Calculated properties

Calculations on the vapor-phase dissociation of [ZnCl2]2 to two ZnCl2 molecules with B2GP-PLYP-D3(BJ)//ωB97X-D3(BJ) (remark: not checked against measurements) yield an energy required to break the bond at T = 0 K of 0.94 eV.
Calculations on the gas-phase dissociation MoCpCl(CO)3 → MoCpCl(CO)2 + CO with ωB97M-V//ωB97X-D3(BJ) (remark: not checked against measurements; a ground state's spin is unsure) yield an energy required to break the bond at T = 0 K of 1.16 eV.
Calculations on BH(CO) → BH + CO (gas phase) with B2GP-PLYP-D3(BJ)//ωB97X-D3(BJ) (remark: not checked against measurements) yield an energy required to break the bond at T = 0 K of 2.00 eV.
With PBE0-D3(BJ)//ωB97X-D3(BJ), we obtain for the gas-phase dissociation Ru(allyl)Br(CO) → RuBr(CO) + allyl (remark: not checked against measurements; a ground state's spin is unsure) an energy required to break the bond at T = 0 K of 3.19 eV.